compound  space group  case  method  remark  base-10 logarithm of the solid solubility of phosphorus at 100 °C in atoms per matrix atom  base-10 logarithm of the solid solubility of phosphorus at 400 °C in atoms per matrix atom  base-10 logarithm of the solid solubility of phosphorus at 800 °C in atoms per matrix atom
TiN  Fm-3m  interstitial P, P takes a site of N and pushes that atom out, under 1 bar each of PH3 and H2, if no compound forms  DFT (r2SCAN)  not checked against measurements; the small cell strains the interstitial, raising its energy  -111.7  -61.4  -38.0